We ran r²SCAN + spin-orbit coupling on electrons in orthorhombic LaInO3 (Pnma) and found that its Seebeck coefficient at 300 K (doping 1e+18 per cm³) is -398 μV/K, its Seebeck coefficient at 300 K (doping 1e+19 per cm³) is -208 μV/K and its Seebeck coefficient at 300 K (doping 1e+20 per cm³) is -66 μV/K.
When electrons in rock-salt SrTe (Fm-3m) is calculated with HSE06 + spin-orbit coupling, the Seebeck coefficient at 300 K (doping 1e+18 per cm³) is -477 μV/K, the Seebeck coefficient at 300 K (doping 1e+19 per cm³) is -282 μV/K, the Seebeck coefficient at 300 K (doping 1e+20 per cm³) is -112 μV/K and the Seebeck coefficient at 300 K (doping 1e+21 per cm³) is -27 μV/K.